DFT results

Formula  Space group  Case  Functional  Remark  Result
reaction Ru(Me-amd)* → Ru(CH3NC(CH3)NCH2)* + H* on Al-terminated RuAl(100)  -  Me-amd: N,N'-dimethylacetamidinate  r2SCAN+rVV10//rev-vdW-DF2  this method puts whole depositions too far uphill  reaction energy relative to isolated adsorbed species, without coadsorbate interactions -0.26 eV
monolayer WS2 on monolayer MoS2 in the antiparallel AbA CbC configuration  -  sites lettered from the bottom, anions in capitals, strained to a common lattice, doped by two symmetric gates, carriers at 300 K, atoms held fixed, steps are vacuum above minus below, each extrapolated to the plane midway between the outermost atoms  rev-vdW-DF2  the same calculation in r2SCAN+rVV10 missed its lab check  potential step ΔV at 3×10¹³ cm⁻² hole doping 77.0 mV; potential step ΔV at 1×10¹³ cm⁻² hole doping 50.6 mV; potential step ΔV at 0.3×10¹³ cm⁻² hole doping 39.3 mV; potential step at zero carrier density 34.0 mV; electrostatic potential difference across the stack at an electron concentration of 0.3×10¹³ cm⁻² 60.6 mV; electrostatic potential difference across the stack at an electron concentration of 1×10¹³ cm⁻² 114.9 mV
gas-phase dissociative electron attachment e⁻ + Zr(NMe2)(OH)3 → Zr(NMe2)(OH)2 + OH⁻  -  -  PBE0-D3(BJ)//ωB97X-D3(BJ)  not checked against measurements  thermochemical onset at 0 K 3.60 eV
4H-SiC  -  v_Si–H_i pair, 4H polytype, charge -2, spin 1/2, on the quasi-cubic site of Si, about C1 symmetry, nucleus: C with 3 Si at 1.83 to 1.84 Å, with the most spin  r2SCAN on HSE06 geometries  in a test radical the isotropic part was over 25% off the all-electron value  isotropic ¹³C hyperfine coupling constant 152 MHz; axial component b of the carbon-13 hyperfine tensor (A∥ = a + 2b) 59.7 MHz
2H-WS2  -  Ir_W center, each chemical potential set to the energy per atom of the pure element  rev-vdW-DF2 with HSE06 band edges  not checked against measurements  defect formation energy with EF halfway between the VBM and CBM 4.18 eV; thermodynamically stable charge state at EF = E_VBM + Eg/2 -1 e
trigonal Te  P3_121  Si_i center  r2SCAN+rVV10 with HSE06 band edges  a lower state may be missing; a further charge may be stable; this method missed its lab check  lower limit of the stable charge states 0.00 e
the gas-phase ion-pair formation e⁻ + AuCl → Au⁺ + Cl⁻ + e⁻  -  -  CCSD(T)//ωB97X-D3(BJ)  not checked against measurements  thermochemical onset at 0 K 8.52 eV
splitting of C2H5* into CH3* + CH2* on the mixed aluminum/rhodium-terminated RhAl(110) surface  -  -  rev-vdW-DF2  this method missed its lab check  forward barrier Ea,fwd, referenced to the adsorbed reactant 1.31 eV